Computed values

## amorphous HfO₂ surface with an OH density of 6.7 nm⁻², reaction MoO2Cl2 → MoO2Cl* + Cl*, surface cell area 1.19 nm²
ωB97M-V//r²SCAN+rVV10 results
remark: r2SCAN+rVV10 missed its lab check on barriers; a higher saddle may lie on the way; one patch of a glass that a learned potential made; other bonds change too; the saddle may be that of another motion
activation barrier from the adsorbed state: 0.26 eV
transition-state energy relative to the separated reactants: -1.60 eV

## Si(100)-(2×1), with one H on each dimer atom, etch step (*Si)SiF3 + H2O(g) → *SiH + SiF3(OH)(g) (H2O breaking the last Si-Si back bond; once the site has reacted with 2 HF), 1.18 nm² cell
HSE06-D3(BJ)//r²SCAN+rVV10 results
remark: r2SCAN+rVV10 missed its lab check on barriers
activation energy from the adsorbed state: 1.53 eV
transition-state energy relative to the separated reactants: 1.31 eV
backward barrier from the adsorbed product state: 2.67 eV
overall barrier including desorption (largest rise from any state to a later one): 1.53 eV

## hydroxylated α-cristobalite SiO₂(101) with 4.9 single silanols per nm², reaction O-InMe2* + NH3 → O-InMe(NH2)* + CH4 (co-reactant's ligand exchange; following O-H* + InMe3 → O-InMe2* + CH4; the grafted In is bonded to one O and one OH of the surface), 1.63 nm² supercell
RPBE//r²SCAN+rVV10 results
remark: r2SCAN+rVV10 missed its lab check on barriers
activation energy from the adsorbed state: 1.29 eV
transition-state energy relative to the separated reactants: 0.71 eV
backward barrier from the adsorbed products: 1.21 eV

## bare Co(0001), etch step NF3(g) → 2 F (each on 3 Co) + NF (on 3 Co) (NF3 breaking its N-F bond), 0.84 nm² cell
rev-vdW-DF2//r²SCAN+rVV10 results
remark: not checked against measurements
activation energy from the adsorbed state: -0.04 eV
transition-state energy relative to the separated reactants: -0.32 eV
reverse barrier: 5.31 eV
maximum energy climb along the reaction path, from any state to a later one: 0.00 eV

## amorphous Al₂O₃ surface with an OH density of 7.2 nm⁻², reaction O-H* + Ru(cymene)(chd) → O-Ru(cymene)(chd·H)* (Ru(cymene)(chd) = (1,3-cyclohexadiene)(p-cymene)ruthenium), surface cell area 1.11 nm²
optB88-vdW//r²SCAN+rVV10 results
remark: r2SCAN+rVV10 missed its lab check on barriers; a lower path may exist; crowded by its periodic images; includes a surface proton's move; one patch of a glass that a learned potential made; the saddle may be that of another motion; the slab has a lower form
activation barrier from the adsorbed state: 0.92 eV

## bare C54-TiSi2(001), reaction C5H13O2Si* → C3H7* + C2H6O2Si* at a full inhibitor layer of trimethoxy(propyl)silane (bound by Si(nPr)(OMe)3 → SiC5H13O2* + CH3O*; 1.3 per nm²), 1.57 nm² cell
optB88-vdW//r²SCAN+rVV10 results
remark: r2SCAN+rVV10 missed its lab check on layers' densities and losses; the slab has a lower form
energy barrier to reaction: 1.88 eV

## otherwise clean Si(001)-2×1, reaction F* + H* → HF(g) (recombinative desorption) at the two atoms of one dimer (Si-F and Ge-H), cell area 2.36 nm²
rev-vdW-DF2//r²SCAN+rVV10 results
remark: r2SCAN+rVV10 missed its lab check on barriers
reaction barrier: 2.17 eV
backward activation energy from the adsorbed product complex: 0.12 eV
overall energy barrier including desorption (largest rise from any state to a subsequent one): 2.30 eV

## β-Si3N4(0001) with 6.0 NH2 and 6.0 NH per nm², reaction N-H* + SiH3(NSi2H6) → N-SiH2(NSi2H6)* + H2 (first ligand exchange), 1.50 nm² cell
RPBE//r²SCAN+rVV10 results
remark: r2SCAN+rVV10 missed its lab check on barriers
activation energy from the adsorbed state: 1.42 eV
transition-state energy relative to the separated reactants: 1.80 eV
backward barrier from the adsorbed products: 1.52 eV

## clean (001) surface of germanium with 2×1 periodicity, reaction Bi (adatom) + Ge (top layer) → Bi (top layer) + Ge (adatom) (an adatom's exchange into the top layer), 2.56 nm² supercell
RPBE//r²SCAN+rVV10 results
remark: not checked against measurements
ΔE‡: 0.72 eV
reverse barrier: 0.72 eV

## otherwise H-covered 4H-SiC(0001) with bilayer steps, reaction Br* + H* → HBr(g) (recombinative desorption) at an atom of a step's edge and a top atom bonded to it (C-Br and Si-H), 2.62 nm² cell
r²SCAN+rVV10 results
remark: this method missed its lab check on barriers; a spin crossing wasn't calculated; a structure isn't fully relaxed; its electronic state is in doubt
ΔE‡: 2.22 eV

## bare TiN(100), reaction [C4H9S]* + Mo(NtBu)2(NMe2)2 → NMe2* + [C4H9S]Mo(NtBu)2(NMe2) (Mo(NtBu)2(NMe2)2 = bis(tert-butylimido)bis(dimethylamido)molybdenum) at a full inhibitor layer of butanethiol (bound by BuSH → C4H9S* + ½ H2; 5.6 per nm²), less one molecule per cell,, 1.78 nm² cell
optB88-vdW//r²SCAN+rVV10 results
remark: not checked against measurements; from a constrained structure, not a true saddle; its electronic state is in doubt; the reference layer relaxed to a lower form
activation barrier from the adsorbed state: 6.10 eV

## GaN(0001) with co-adsorbed H on surrounding sites, reaction NH2* + H* → NH3(g) (recombinative desorption) at two neighbouring top atoms (Al-NH2 and Ga-H), 3/4 ML H, 1.05 nm² supercell
RPBE//r²SCAN+rVV10 results
remark: r2SCAN+rVV10 missed its lab check on barriers
ΔE‡: 1.25 eV
backward barrier from the adsorbed products: 0.47 eV
overall energy barrier including desorption (largest rise from any state to a later one): 2.26 eV

## amorphous TiO₂ surface with an OH density of 4.1 nm⁻², reaction C5H13O3Si* + H2 → C5H14O3Si + H* at a full inhibitor layer of trimethoxy(propyl)silane (bound by Si(nPr)(OMe)3 + H* → SiC5H13O2* + CH4O; 2.0 per nm²), surface cell area 1.46 nm²
ωB97M-V//r²SCAN+rVV10 results
remark: r2SCAN+rVV10 missed its lab check on layers' densities and losses; one patch of a glass that a learned potential made
activation barrier from the adsorbed state: 1.96 eV
transition-state energy relative to the separated reactants: 1.82 eV
reaction energy to the adsorbed products, relative to the separated reactants: 1.57 eV
ΔE, separated reactants → separated products: 2.71 eV
reaction energy for desorption of the gaseous product: 1.14 eV

## Cu2O(100) with 5.6 bridging OH per nm² (a model of copper's native oxide), reaction OH* + AcOH → OAc* + H2O (AcOH = acetic acid), 1.43 nm² cell
r²SCAN+rVV10 results
remark: this method missed its lab check on barriers
activation barrier from the adsorbed state: 0.49 eV
transition-state energy relative to the separated reactants: -0.46 eV

## a-SiCN:H with 39 at.% H (modeled as Si₃₆N₂₂C₂₈H₅₄), reaction Si-H + NH3 → Si-NH2 + H2 of one molecule with one Si-H bond, at the bond with the lowest-energy activated complex found
r²SCAN on r²SCAN+rVV10 geometries results
remark: barely checked against measurements; the glass is a bond-switching model; probably about 0.2 eV too low, to judge by coupled cluster on molecules
ΔE‡ relative to the molecule's lowest minimum beside the bond: 1.32 eV

## five-coordinate site of α-AlF₃(01-12), ligand transfer F* + AlCl3 → Cl* + AlFCl2, which hands Cl to a top Al atom (originally bonded to 5 F), 1.92 nm² supercell
rev-vdW-DF2//r²SCAN+rVV10 results
remark: r2SCAN+rVV10 missed its lab check on barriers; no saddle was found; the ligand ends on another atom
activation energy from the adsorbed state: 2.48 eV

## Ge(100)-(2×1), with one H on each dimer atom, etch step (*Ge)2(*GeH)GeH + H2(g) → (*Ge)2GeH2 + *GeH2 (H2 breaking the Ge-Ge dimer bond), 1.28 nm² cell
HSE06-D3(BJ)//r²SCAN+rVV10 with a ωB97M-V cluster correction results
remark: r2SCAN+rVV10 missed its lab check on barriers
activation energy from the adsorbed state: 2.05 eV
transition-state energy relative to the separated reactants: 2.03 eV
reverse barrier: 2.11 eV

## bare (110) face of molybdenum, reaction OctSH → C8H17S* + H* (by C-H scission; OctSH = 1-octanethiol), surface cell area 1.54 nm²
rev-vdW-DF2//r²SCAN+rVV10 results
remark: r2SCAN+rVV10 missed its lab check on barriers
activation barrier from the adsorbed state: 0.77 eV
transition-state energy relative to the separated reactants: -1.49 eV

## amorphous WO₃, OH coverage 4.1 nm⁻² (native WOx model), reaction [C4H12NSi]H* + Hf(NMe2)4 → [C4H12NSi]Hf(NMe2)3* + HNMe2 (Hf(NMe2)4 = tetrakis(dimethylamido)hafnium) at a full inhibitor layer of bis(dimethylamino)dimethylsilane (bound by SiMe2(NMe2)2 + 2 H* → SiC4H13N* + C2H7N; 2.0 per nm²), surface cell area 1.46 nm²
ωB97M-V//r²SCAN+rVV10 results
remark: not checked against measurements; a structure isn't fully relaxed; from a constrained structure, not a true saddle; one patch of a glass that a learned potential made; the reference layer relaxed to a lower form
activation barrier from the adsorbed state: 1.33 eV